First-principles data

Crystal, Symmetry, Case, Theory, Result
Mg6MnO8, Fm-3m, "(100) surface, ending in O over Mg4O2, from the bulk band edges", r2SCAN+U, electron affinity 2.6 eV
Ga7AlO12, P-1, "Ga vacancy, site 2i at 0.09 0.09 0.7", r2SCAN with HSE06 band edges, unpaired electrons (charge -2) 1; unpaired electrons (charge -3) 0.00
Cu2CdGeSe4, Pmn21, In on Cd's site, DD-RSH-CAM, transition level above valence band (+1/0) 1.34 eV; transition level below conduction band (+1/0) 0.00 eV
H-lanthanum borate, -, "missing oxygen atom (VO), reduced coordinates (0.83, 0.25, 0.88), position 2e", DD-RSH-CAM, transition level above valence band (+2/0) 4.99 eV; transition level below conduction band (+2/0) 3.13 eV; transition level above valence band (0/-1) 6.67 eV; transition level below conduction band (0/-1) 1.44 eV; transition level above valence band (-1/-2) 6.97 eV; transition level below conduction band (-1/-2) 1.15 eV